Calculated properties

Within PET-OMAD-S (machine-learned potential), the (11-20) surface of delta-WN (P-6m2) (10.0 Å film) is found to have an E$_{surf}$ of 1.9 J m-2.
A (100) slab of BeCdSn$_{2}$P$_{4}$ (I$\bar{4}$) (11.3 Å thick) was studied in GGA-PBE, where its E$_{surf}$ equals 0.7 J m-2.
A (10$\bar{1}$0) slab of Pt$_{2}$Al$_{3}$ (P$\bar{3}$m1) (14.6 Å thick) was studied in GGA-PBEsol, where its E$_{surf}$ equals 2.1 J m-2.
Within GGA-PBE, a (010) slab of Si$_{2}$N$_{2}$O (Cmc2$_{1}$) (11.0 Å thick) (remark: doubtful: it includes the strain energy of another functional's geometry) is found to have an E$_{surf}$ of 2.0 J m-2.
Within GGA-PBEsol, a (110) slab of Rh$_{3}$Te$_{4}$ (C2/m) (7.6 Å thick) is found to have an E$_{surf}$ of 0.7 J m-2.
A (110) slab of Mn$_{2}$CoAu (P4/mmm) (8.4 Å thick) was studied in SevenNet-0 (machine-learned potential) (remark: not the ground state), where its E$_{surf}$ equals 1.1 J m-2.
The (11-20) surface of TiSiC2 (R3m) (4.8 Å film) was studied in DFT-LDA (remark: doubtful: it includes the strain energy of another functional's geometry), where its E$_{surf}$ equals 2.5 J m-2.
A (110) slab of chalcopyrite MgSnAs$_{2}$ (10.8 Å thick) was studied in rSCAN (remark: doubtful: it includes the strain energy of another functional's geometry), where its E$_{surf}$ equals 0.7 J m-2.
The (110) surface of Nb2VCN2 (I4/mmm) (8.6 Å film) was studied in r²SCAN, where its E$_{surf}$ equals 1.4 J m-2.
The (001) surface of Pt2Mo-type VNi2 (Immm) (11.3 Å film) was studied in PET-OMat-S (machine-learned potential), where its E$_{surf}$ equals 2.5 J m-2.
A (001) slab of tetragonal MgH$_{2}$ (12.0 Å thick) was studied in rev-vdW-DF2 (remark: doubtful: it includes the strain energy of another functional's geometry), where its E$_{surf}$ equals 0.8 J m-2.
Within GGA-PBE, a (100) slab of LaRu$_{2}$As$_{2}$ (I4/mmm) (8.4 Å thick) (remark: doubtful: it includes the strain energy of another functional's geometry) is found to have an E$_{surf}$ of 1.3 J m-2.
A (110) slab of ScAlN$_{2}$ (P4/mmm) (4.3 Å thick) was studied in GGA-PBE, where its E$_{surf}$ equals 1.0 J m-2.
Within GGA-PBEsol, a (11$\bar{2}$0) slab of AuCuSn$_{2}$ (P$\bar{3}$m1) (6.3 Å thick) is found to have an E$_{surf}$ of 0.9 J m-2.
Within SevenNet-l3i5+D3(BJ) (machine-learned potential), the (010) surface of HfZrO4 (P21/m) (7.1 Å film) is found to have an E$_{surf}$ of 1.3 J m-2.
Within r²SCAN, a (010) slab of ScAlGaN$_{3}$ (C2/c) (13.9 Å thick) (remark: doubtful: it includes the strain energy of another functional's geometry) is found to have an E$_{surf}$ of 2.0 J m-2.